DFT results

When an N vacancy near the interface of SiO2 on Si3N4 (model 2) (d = 2.2 Å from interface 2 into a-Si3N4, local coordination 3 × Si) is calculated with DFT-HSE06 (remark: one site in one model; this method missed its lab check), the defect level (+1/-1) above E_V of a-Si3N4 is 2.84 eV, the trap level (+1/-1) below E_C of a-Si3N4 is 1.60 eV, the defect level (+1/-1) above E_V of a-SiO2 is 5.46 eV and the trap level (+1/-1) below E_C of a-SiO2 is 2.01 eV.
We ran DFT-r2SCAN on H interstitial near the amorphous Al2O3/amorphous Si3N4 interface (depth of 4.0 Å in amorphous Si3N4 from interface 2, 1 N neighbor(s) in charge state +1, 1 N neighbor(s) in charge state -1) (remark: one site in one model; the H stays a proton, with its electrons on the stack's own atoms; the same calculation in HSE06 missed its lab check) and found that its defect level (+1/-1) above E_V of a-Si3N4 is 2.15 eV.